Computed values

Q: What does r²SCAN give for a Zn atom (neighbours O at 1.92, 1.96, 2.11 and 2.20 Å; nearest metal Ga at 2.78 Å; 2.53 Å from the defect) at interstitial H (charge +1; as a hydroxyl; nearest metals Zn at 2.4 Å, Zn at 2.5 Å, Zn at 2.5 Å, In at 2.7 Å and Ga at 2.9 Å) in InGaZnO4 with an amorphous structure (remark: such values missed their lab check; a learned potential made the glass)?
A: The ⁶⁷Zn quadrupolar coupling constant C_Q is 29.9 MHz and the asymmetry ηQ of the quadrupole coupling tensor is 0.77.

Q: What does LAK on r2SCAN geometries give for a Zn atom (bonded to 4 O; 3.27 Å from the defect) at an O vacancy (charge 0; the missing O was bonded to 2 In and 2 Zn; nearest metals In at 1.4 Å, Zn at 2.1 Å, In at 2.7 Å, Zn at 3.2 Å and Zn at 3.3 Å) in amorphous In-Zn-O with In:Zn = 1:3 (remark: such values missed their lab check; a learned potential made the glass; includes a lasting rearrangement of the glass)?
A: The ⁶⁷Zn quadrupolar coupling constant C_Q is -26.0 MHz.

Q: What does r²SCAN give for a Zn atom (bonded to 4 O; 2.89 Å from the defect) at an O vacancy holding one H (charge -1; as H on metal; the missing O was bonded to 1 In and 3 Zn; nearest metals Zn at 1.8 Å, Zn at 2.1 Å, In at 2.2 Å, Zn at 2.4 Å and Zn at 3.3 Å) in amorphous In-Zn-O with In:Zn = 1:1 (remark: such values missed their lab check; a learned potential made the glass; it may ionize in a larger cell; metals trap two of the electrons, and in HSE06 such forms are almost never as stable as charge +1)?
A: The ⁶⁷Zn quadrupolar coupling constant C_Q is 26.3 MHz and the asymmetry ηQ of the quadrupole coupling tensor is 0.19.

Q: What does LAK on r2SCAN geometries give for a Zn atom (bonded to 5 O at 1.97 to 2.15 Å) in amorphous In-Ga-Zn oxide (In:Ga:Zn = 3:1:2) (defect-free, quenched sample 7) (remark: such values missed their lab check; a learned potential made the glass)?
A: The ⁶⁷Zn quadrupolar coupling constant C_Q is -16.3 MHz.